First-principles data

crystal & case & method & remark & result \\
\hline
polar orthorhombic (Pca21) HfO2 with Gd on 6.25% of the cation sites and compensating vacancies on 1.56% of the O sites & (001) film at 0% biaxial strain, one quasi-random Hf30Gd2O63 cell, uniform polarization reversal through the tetragonal structure & DFT-r2SCAN & not checked against measurements & ferroelectric switching energy barrier 73.8 meV per formula unit; relative energy of the reversed state (initial state = 0, dopants not redistributed) 23.3 meV per formula unit; P$_s$ = ΔP/2 along the c axis 47.2 μC/cm2 \\
wurtzite GaN co-doped with Sr (8.33% of cation sites) and Hf (8.33% of cation sites) & no applied stress, one quasirandom Ga$_{40}$Sr$_4$Hf$_4$N$_{48}$ supercell, single-domain homogeneous reversal by way of the h-BN-type structure & HSE06 on r2SCAN+rVV10 geometries & not checked against measurements & ferroelectric switching energy barrier 387.2 meV per formula unit \\
polar Pca2₁ phase of ZrO$_2$ with 6.25 cat.% In and compensating vacancies on 1.56% of O sites & (001) film, 0% biaxial strain, Zr$_{30}$In$_2$O$_{63}$ SQS cell, homogeneous polarization switching with polar and spacer layers interchanged & r2SCAN+rVV10 & not checked against measurements & ferroelectric switching energy barrier 36.2 meV per formula unit; relative energy of the reversed state (initial state = 0, dopants not redistributed) 9.4 meV per formula unit; P$_s$ = ΔP/2 along the c axis 49.7 μC/cm2 \\
polar Pca2₁ phase of Hf$_{0.5}$Zr$_{0.5}$O$_2$ with 6.25 cat.% Lu and compensating vacancies on 1.56% of O sites & (001)-oriented film at 0% biaxial strain, single Hf$_{15}$Zr$_{15}$Lu$_2$O$_{63}$ special quasirandom structure, lowest unconstrained polarization-switching path found for 32 formula units & DFT (LDA) & not checked against measurements; the path passes a structure below both polar states & ferroelectric switching energy barrier 33.5 meV per formula unit \\
polar orthorhombic (Pca21) HfO2 with Al on 6.25% of the cation sites and W on 3.12% of the cation sites & stress-free, one quasi-random Hf29Al2WO64 cell, uniform polarization reversal with the polar and spacer layers swapping roles & HSE06 on r2SCAN+rVV10 geometries & not checked against measurements; may be too low, as this method's own top may lie elsewhere & ferroelectric switching energy barrier 7.0 meV per formula unit \\
polar orthorhombic (Pca21) Hf$_{0.5}$Zr$_{0.5}$O$_2$ with Ge on 3.12% of the cation sites and Ti on 3.12% of the cation sites & zero stress, single Hf$_{15}$Zr$_{15}$GeTiO$_{64}$ SQS, homogeneous polarization switching via Pbcm, O ions crossing the cation planes & HSE06 on r2SCAN+rVV10 geometries & not checked against measurements & ferroelectric switching energy barrier 180.2 meV per formula unit \\
hexagonal wurtzite AlN having Ca on 6.25% of its cation sites and compensating vacancies on 2.08% of its N sites & fully relaxed, one Al$_{45}$Ca$_3$N$_{47}$ SQS, lowest unconstrained polarization switching pathway found for 48 f.u. & r2SCAN+rVV10 & not checked against measurements & ferroelectric switching energy barrier 74.6 meV per formula unit \\
polar Pca2₁ phase of HfO$_2$ with 6.25 cat.% Sc and compensating vacancies on 1.56% of O sites & (111) thin film, in-plane biaxial strain +1%, one Hf$_{30}$Sc$_2$O$_{63}$ quasirandom supercell, homogeneous ferroelectric switching with the path passing through the tetragonal polymorph & DFT-PBEsol & not checked against measurements; the tetragonal structure is distorted & ferroelectric switching energy barrier 59.7 meV per formula unit; relative energy of the reversed state (initial state = 0, dopants not redistributed) 6.4 meV per formula unit; P$_s$ = ΔP/2 along the c axis 48.6 μC/cm2 \\
polar Pca2₁ phase of ZrO$_2$ with 6.25 cat.% Ga and compensating vacancies on 1.56% of O sites & (001) film, 0% biaxial strain, Zr$_{30}$Ga$_2$O$_{63}$ SQS cell, homogeneous polarization switching with polar and spacer layers interchanged & DFT-r2SCAN & not checked against measurements & ferroelectric switching energy barrier 23.4 meV per formula unit; relative energy of the reversed state (initial state = 0, dopants not redistributed) 18.9 meV per formula unit; P$_s$ = ΔP/2 along the c axis 39.5 μC/cm2 \\
polar orthorhombic (Pca21) ZrO$_2$ with Zn on 6.25% of the cation sites and W on 6.25% of the cation sites & zero stress, single Zr$_{28}$Zn$_2$W$_2$O$_{64}$ SQS, homogeneous polarization switching via Pbcm, O ions crossing the cation planes & DFT-PBEsol & not checked against measurements & ferroelectric switching energy barrier 118.5 meV per formula unit; relative energy of the reversed state (initial state = 0, dopants not redistributed) 2.6 meV per formula unit; P$_s$ = ΔP/2 along the c axis 68.7 μC/cm2 \\
polar orthorhombic (Pca21) HfO$_2$ with Al on 12.5% of the cation sites and W on 6.25% of the cation sites & fully relaxed at zero stress, one Hf$_{26}$Al$_4$W$_2$O$_{64}$ special quasirandom structure, uniform switching path that exchanges the polar and spacer layers & r2SCAN+rVV10 & not checked against measurements & ferroelectric switching energy barrier 12.7 meV per formula unit; relative energy of the reversed state (initial state = 0, dopants not redistributed) -24.9 meV per formula unit; P$_s$ = ΔP/2 along the c axis 34.7 μC/cm2 \\
polar Pca2₁ phase of HfO$_2$ with 12.5 cat.% Eu and compensating vacancies on 3.12% of O sites & zero stress, single Hf$_{28}$Eu$_4$O$_{62}$ SQS, homogeneous polarization switching via Pbcm, O ions crossing the cation planes & r2SCAN+rVV10 & not checked against measurements & ferroelectric switching energy barrier 177.4 meV per formula unit; relative energy of the reversed state (initial state = 0, dopants not redistributed) 27.2 meV per formula unit; P$_s$ = ΔP/2 along the c axis 69.2 μC/cm2 \\
wurtzite AlN co-doped with Zn (16.7% of cation sites) and Ti (16.7% of cation sites) & (0001) thin film, in-plane biaxial strain 0%, one Al$_{32}$Zn$_8$Ti$_8$N$_{48}$ quasirandom supercell, homogeneous ferroelectric switching along the path through the planar h-BN-like configuration & HSE06 on r2SCAN+rVV10 geometries & not checked against measurements & ferroelectric switching energy barrier 331.9 meV per formula unit \\
wurtzite ZnO with Ca on 8.33% of the cation sites & (0001) film at +3% biaxial strain, one quasi-random Zn44Ca4O48 cell, lowest unconstrained path found for polarization reversal in 48 formula units & DFT-PBEsol & not checked against measurements & ferroelectric switching energy barrier 38.0 meV per formula unit \\
wurtzite AlN co-doped with Be (12.5% of cation sites) and Ge (12.5% of cation sites) & fully relaxed, one Al$_{36}$Be$_6$Ge$_6$N$_{48}$ SQS, lowest unconstrained polarization switching pathway found for 48 f.u. & DFT (LDA) & not checked against measurements & ferroelectric switching energy barrier 83.5 meV per formula unit \\
polar orthorhombic (Pca21) Hf$_{0.5}$Zr$_{0.5}$O$_2$ with Sr on 6.25% of the cation sites and Ta on 12.5% of the cation sites & fully relaxed at zero stress, one Hf$_{13}$Zr$_{13}$Ta$_4$Sr$_2$O$_{64}$ special quasirandom structure, uniform switching path that exchanges the polar and spacer layers & DFT-r2SCAN & not checked against measurements; another path to the same state is lower & ferroelectric switching energy barrier 35.7 meV per formula unit \\